Computed values

formula & symmetry & system & theory & remark & result \\
\hline
InGa₃Al₃As₇ & #160 & Al_As⁰ (site 3 of 7), 42-atom cell & LDA & doubtful: the moment doesn't fit the electron count, so bands are partly filled on this k-mesh & net spin magnetisation per cell 0.999 μB; maximum local spin moment 0.258 μB \\
luzonite Cu₃AsS₄ & - & P_As, 1 in 4 & r2SCAN+rVV10 & - & energy of substitution -0.61 eV \\
La₆Ru₂Zn & #12 & (010) surface, 10.5 Å film & optB88-vdW & - & mean density of states in a window of roughly ±0.2 eV centred on E_F 1.027 states/eV per atom \\
Ca₂Bi₂Se₅ & #164 & As_Se (next to 3 Bi), 5% As & SCAN0 & - & calculated ε(lowest unoccupied) − ε(highest occupied) 0.000 eV \\
TiNbPdZn & #99 & - & r2SCAN+D3(BJ) & - & mean density of states in a window of roughly ±0.4 eV centred on E_F 0.729 states/eV per atom \\
WCrB & #71 & (100) surface, 6.1 Å film & HSE & - & calculated bandgap 0.00 eV \\
La₃FeO₆ & #36 & N_O (site 3 of 4), 8.33% N & LDA+U & - & net spin magnetisation per cell 9 μB; maximum local spin moment 3.986 μB \\
ZrOTe & #129 & Sb_Te, 1 in 8 & r2SCAN+D3(BJ) & - & a-axis length 3.628 Å; cell length c 9.017 Å; mean dopant-site bond length (CN = 12) 3.435 Å; ΔV/V (per-atom volumes) -0.207 % \\
MgZr & - & (001) film, about 10 Å thick ({100} on the underlying cubic axes) & r²SCAN & - & mean density of states in a window of roughly ±0.2 eV centred on E_F 1.231 states/eV per atom \\
YSi₃ & #139 & Gd_Y (site 1 of 2), 1 in 8 & PBEsol+U & - & mean density of states in a window of roughly ±0.4 eV centred on E_F 0.369 states/eV per atom; spin polarisation near the Fermi level 0.24 %; net spin magnetisation per cell 7.02 μB; maximum local spin moment 6.903 μB \\
SrPdAuAs₂ & - & (100) film, about 9 Å thick (on the ordered crystal's own axes), with Cu for the outermost Au & HSE & - & WF 4.00 eV \\
Ru₃GaAl₂ & #65 & - & SevenNet-0 (machine-learned potential) & - & heat of formation -0.58 eV atom⁻¹ \\